Calculated properties

* TaSnS₂ in P6₃/mmc: r²SCAN magnetization M 0.00 Bohr magnetons per atom